Task: estimate the revPBE+D3(BJ) result for a (100)-oriented surface of SnCuO2 [P4/nmm, no. 129] (thickness t = 3.8 Å).
Answer: theoretical band gap 0.0 eV

Q: What does HSE06@PBE give for the (11-20) surface of GaAlAs2 [P3m1] (8.0 Å film)?
A: The theoretical band gap is 2.1 eV.

Task: estimate the PW91 result for InGa2N3 [Cmc2_1, no. 36].
Answer: theoretical band gap 0.9 eV

Task: estimate the HSE06@PBE result for a slab model of the (11-20) surface of ZnSiCS (roughly 8 angstroms thick, using the ordered phase's crystallographic axes).
Answer: theoretical band gap 1.6 eV

Q: What does HSEsol give for ZrTiS4 [P2_12_12, no. 18]?
A: The theoretical band gap is 1.3 eV.

Q: What does DFT-LDA give for a (11-20)-oriented surface of GaAlAsSb [P3m1, no. 156] (thickness t = 8.4 Å)?
A: The theoretical band gap is 1.0 eV.

Q: What does WC give for a (10-10)-oriented surface of LaYO3 [R32, no. 155] (thickness t = 5.2 Å)?
A: The theoretical band gap is 2.6 eV.

Task: estimate the WC result for a (001)-oriented surface of Nb5Se2S2 [C2/m, no. 12] (thickness t = 13.8 Å).
Answer: theoretical band gap 0.0 eV

Q: What does PBE0@PBE give for a (001)-oriented surface of MgGeO2 [Pnma, no. 62] (thickness t = 5.0 Å)?
A: The theoretical band gap is 4.8 eV.

Task: estimate the HSE06@PBE result for a 2D slab of W4SSe7 [Cm, no. 8] (1L).
Answer: theoretical band gap 2.0 eV

Q: What does GGA-PBEsol give for a (010)-oriented surface of Mo3WSi8 [Immm, no. 71] (thickness t = 7.8 Å)?
A: The theoretical band gap is 0.0 eV.

Task: estimate the GGA-PBE result for a (010)-oriented surface of SnGeSi [Cm, no. 8] (film thickness: 4.2 Å, termination: H).
Answer: theoretical band gap 1.8 eV